crystal; system; functional; remark; activation energy for reaction out of the adsorbed state from the Arrhenius equation at 250 °C [eV]; decadic logarithm of the rate coefficient in s⁻¹ for reaction out of the adsorbed state at 250 °C; lg(k_rev/s⁻¹), T = 250 °C; base-10 logarithm of the reactive sticking coefficient, 250 °C
amorphous TiO2 with 4.1×10¹⁴ OH/cm²; reaction O-H* + Hf(MeCp)2Me2 → O-Hf(MeCp)2Me* + CH4 (Hf(MeCp)2Me2 = dimethylbis(methylcyclopentadienyl)hafnium), supercell area 1.46 nm², p_gas = 10 Pa; transition-state theory on optB88-vdW//r²SCAN+rVV10; "r2SCAN+rVV10 missed its lab check on sticking probabilities; one patch of a glass that a learned potential made"; 0.23; 9.5; -10.6; 0.0